Q: What does r²SCAN+rVV10 give for the A15 Nb3Au(111)/trigonal GST(0001) interface?
A: The shortest distance across is 2.80 Å and the interface dipole is -0.80 eV.

Q: What does r²SCAN+rVV10 give for the tetragonal Hf3Si2(100)/hexagonal indium nitride (10-10) interface?
A: The shortest distance across is 2.01 Å and the interface dipole is -0.99 eV.

Q: What does r²SCAN+rVV10 give for Pm-3m RuAl(110) on P63/mmc BaAgSb(11-20)?
A: The shortest distance across is 2.59 Å and the interface dipole is 1.48 eV.

Task: estimate the r²SCAN+rVV10 result for the tetragonal titanium trialuminide (112)/hexagonal beryllium oxide (10-10) interface.
Answer: shortest distance across 1.99 Å and interface dipole 0.62 eV

Task: estimate the r²SCAN+rVV10 result for I-4 Ni3P(100) on Cm B4C(010).
Answer: shortest distance across 1.91 Å and interface dipole 0.10 eV

Task: estimate the r²SCAN+rVV10 result for the orthorhombic Nb3B4(101)/rhombohedral magnesium titanate (10-14) interface.
Answer: shortest distance across 2.06 Å and interface dipole 0.24 eV

Task: estimate the r²SCAN+rVV10 result for the normal spinel magnesium indium sulfide (100)/rhombohedral lanthanum aluminate (01-12) interface.
Answer: shortest distance across 1.95 Å

Task: estimate the r²SCAN+rVV10 result for the hexagonal Ti2InN(0001)/tetragonal barium tritelluride (100) interface.
Answer: shortest distance across 2.60 Å and interface dipole -0.56 eV

Q: What does r²SCAN+rVV10 give for the B1 holmium arsenide (100)/cubic indium phosphide (100) interface?
A: The shortest distance across is 2.90 Å and the interface dipole is -0.51 eV.

Q: What does r²SCAN+rVV10 give for the α-V3S(100)/cubic indium arsenide (110) interface?
A: The shortest distance across is 2.44 Å and the interface dipole is -0.85 eV.

Q: What does r²SCAN+rVV10 give for the hexagonal magnesium(0001)/tetragonal gold(I) iodide (001) interface?
A: The shortest distance across is 3.28 Å and the interface dipole is -0.14 eV.

Task: estimate the r²SCAN+rVV10 result for the face-centered cubic platinum(111)/orthorhombic gadolinium aluminate (110) interface.
Answer: shortest distance across 2.03 Å and interface dipole 1.20 eV

Q: What does r²SCAN+rVV10 give for Pm-3m NbIr3(110) on R-3c LaAlO3(10-14)?
A: The shortest distance across is 1.95 Å and the interface dipole is 0.05 eV.

Task: estimate the r²SCAN+rVV10 result for the cubic LaZn(110)/monoclinic indium tantalate (110) interface.
Answer: shortest distance across 2.30 Å and interface dipole -0.55 eV

Q: What does r²SCAN+rVV10 give for the cubic rhodium silicide (111)/hexagonal ScAl3C3(0001) interface?
A: The shortest distance across is 1.86 Å and the interface dipole is 2.66 eV.

Q: What does r²SCAN+rVV10 give for the trigonal Sb2Te(0001)/high-temperature hexagonal barium aluminate (0001) interface?
A: The shortest distance across is 2.82 Å and the interface dipole is -0.01 eV.